Simulation summary

Formula & Space group & Case & Functional & Remark & Result \\
\hline
amorphous 1:3:2 indium-gallium-zinc oxide & - & O atom (bonded to 2 In and 1 Zn; 3.16 Å from the defect) at interstitial H (charge -1; as H on metal; nearest metals Ga at 1.8 Å, In at 2.1 Å, Ga at 2.5 Å, Zn at 2.6 Å and Ga at 2.6 Å) & r²SCAN & not checked against measurements; a learned potential made the glass; usually not the lowest form at this charge; without the cell's charged background, about 0.2 eV higher per unit of positive charge; with the core hole its sign may differ & initial-state O 1s binding-energy shift (relative to its element's mean in the defect-free film) -0.43 eV; initial-state O 1s binding-energy shift (relative to the same atom without the defect) -0.20 eV \\
zinc-blende SiGe & F-43m & interstitial Mn, an ordered alloy, charge +2, spin 5/2, about Td symmetry, nucleus: Ge with 4 Si at 2.40 to 2.47 Å and 1 Mn at 2.83 Å, 2.83 Å from the atom with the most spin, mean of 6 alike & r²SCAN on HSE06 geometries & the isotropic part lacks core polarization & isotropic ⁷³Ge hyperfine coupling a -2.25 MHz; axial ⁷³Ge hyperfine coupling b (A∥ = a + 2b) -0.59 MHz \\
InN:C (P63mc, [C] = 2.0×10²¹ cm⁻³, 6.25% of In sites) & - & periodic neutral doping, host r2SCAN lattice, single mirror plane at the site, without spin-orbit coupling & LAK on r²SCAN geometries & the same calculation in HSE06 missed its lab check; the host is distorted throughout the cell & optical effective mass along c (undoped host with as many electrons in rigid bands) 0.532 m_e; optical effective mass perpendicular to c (undoped host with as many electrons in rigid bands) 0.569 m_e \\
monolayer α-In$_2$Se$_3$-type Al$_2$SeTe$_2$ whose planes run Te, Al, Se, Al, Te from the bottom & - & in a form with both metals fourfold, on the polar form's lattice & r²SCAN & not checked against measurements & energy relative to the polar form 86.97 meV per 5-atom cell \\
antipolar orthorhombic (Pbca) Hf0.5Zr0.5O2 with Eu on 6.25% of the cation sites and compensating vacancies on 1.56% of the O sites & - & stress-free, one quasi-random Hf15Zr15Eu2O63 cell & LDA & not checked against measurements & shortest edge of the pseudocubic cell 4.989 Å; middle edge of the pseudocubic cell 5.048 Å; longest edge of the pseudocubic cell 5.211 Å \\
ordered Ga$_{0.75}$Al$_{0.25}$P & P$\bar{4}$3m, No. 215 & Re at the Al position (Re$_\text{Al}$), ordered alloy, chemical potentials referenced to the elemental phases & HSE & a hybrid suits this metal reservoir poorly; not checked against measurements & formation energy with Fermi level in mid gap 3.00 eV; most stable charge with Fermi level in mid gap 0.00 e; formation energy with Fermi level at valence band top (charge +2) 2.42 eV; formation energy with Fermi level at valence band top (charge +1) 2.47 eV; formation energy with Fermi level at valence band top (charge 0) 3.00 eV; formation energy with Fermi level at valence band top (charge -1) 4.89 eV \\
polar Pca2₁ phase of Hf$_{0.5}$Zr$_{0.5}$O$_2$ with 12.5 cat.% La and 6.25 cat.% Mo & - & unstressed, one Hf$_{13}$Zr$_{13}$La$_4$Mo$_2$O$_{64}$ SQS, uniform polarization inversion, polar → tetragonal → reversed polar & GGA-PBEsol & not checked against measurements; probably an upper bound & switching barrier 11.4 meV per formula unit \\
gaseous ZnEt(OiPr) & - & name: ethyl(isopropoxo)zinc & G0W0@ωB97X-D3(BJ)//ωB97X-D3(BJ) & not checked against measurements & binding energy of occupied level 2 (counted from the highest, with levels of like energy grouped) 9.6 eV; binding energy of occupied level 3 (counted from the highest, with levels of like energy grouped) 10.5 eV; binding energy of occupied level 4 (counted from the highest, with levels of like energy grouped) 12.5 eV; binding energy of occupied level 5 (counted from the highest, with levels of like energy grouped) 12.6 eV; binding energy of occupied level 6 (counted from the highest, with levels of like energy grouped) 12.9 eV; binding energy of occupied level 7 (counted from the highest, with levels of like energy grouped) 13.2 eV \\